{"compound": "ZnMgSe2", "space_group": "R-3m", "system": "neutral H_i, 28-atom supercell, referenced to the pure elements", "method": "DFT (LDA)", "remark": "doubtful: it includes the strain energy of another functional's geometry", "ΔE_f [eV]": 0.89}
{"compound": "MoSSe", "space_group": "P6_3mc", "system": "nanosheet, 3 monolayers", "method": "PBE+D3(BJ)", "average nearest-neighbor distance [Å]": 2.446, "vertical distance between the top and bottom atoms [Å]": 15.69, "average layer-to-layer distance [Å]": 6.221}
{"compound": "L12 Ni3Fe", "space_group": "Pm-3m", "system": "(111) surface, 8.2 Å film", "method": "BLYP", "vacuum work function [eV]": 4.52}
{"compound": "Ga4Al4As3Sb5", "space_group": "P1", "system": "neutral As-on-Al antisite (site 1 of 4), 32-atom cell, from the pure elements", "method": "PET-MAD-S 1.6 (machine-learned potential)", "ΔE_f [eV]": 1.72}